DFT results

Ga₆P₅Sb (#8), cadmium-on-gallium substitution (Cd_{Ga}) (site 1 of 4), sublattice concentration 1/18
functional: DFT (r2SCAN)
calculated widest gap near the Fermi level: 0.771 eV
calculated gap between filled and empty levels: 0.000 eV

ordered HfS₀.₆Se₁.₄ (#156), iodine-on-sulfur substitution (I_{S}) (site 1 of 3), sublattice concentration 1/9
functional: rev-vdW-DF2
remark: doubtful
net spin moment of the cell: 0.439 μB
largest spin moment on one atom: 0.082 μB

Ca4Pt4SiGe3 (R3)
functional: rev-vdW-DF2
remark: doubtful: it includes the strain energy of another functional's geometry
energy of mixing from CaPtSi and CaPtGe in the P213 structure: -2.518 meV/atom

Ba₂CuTeO₆ (#139), neutral native oxygen interstitial (Oᵢ), 30-atom supercell, referenced to the pure elements
functional: DFT (r2SCAN)
remark: doubtful: it includes the strain energy of another functional's geometry
defect formation energy: 1.9 eV

CaScCu2Ge2 (P-3m1)
functional: r2SCAN+SOC
remark: doubtful: it includes the strain energy of another functional's geometry
energy of formation: -0.6 eV per atom

BaAuIn₃ (#107), (100) facet, 7.1 Å thin film
functional: v2-sregTM
remark: doubtful
density of states within about 0.2 eV of the Fermi level: 0.564 states/eV per atom

LaY₃Ag₂ (#123)
functional: hybrid DFT (HSE06)
volume: 28 Å³ per atom

Nb2FePd (P4/mmm), Ni substituting for Fe, 12.5% Ni
functional: DFT-PBEsol
density of states within about 0.4 eV of the Fermi level: 0.921 states/eV per atom

Ca2Pt2GaSn3 (Cm), neutral Ga-on-Pt antisite (next to 3 Ca, 2 Ga and 4 Sn), 32-atom cell
functional: vdW-DF3-opt1
density of states within about 0.4 eV of the Fermi level: 0.340 states/eV per atom

vanadium diselenide (#160), ultrathin sheet, 1L
functional: HISS
electron affinity: 5.6 eV

Cd2SnO4 (Pbam), Cr substituting for Sn, 1 in 4
functional: DD-r2SCANH
remark: doubtful: the run may have ended in a false, metastable or unconverged electronic or spin state
calculated widest gap near the Fermi level: 1.549 eV
calculated gap between filled and empty levels: 0.000 eV
largest spin moment on one atom: 2.417 μB

PtPd₂Ge₄ (#166), (112̄0) facet, 3.9 Å thin film
functional: hybrid DFT (HSE06)
density of states within about 0.2 eV of the Fermi level: 0.437 states/eV per atom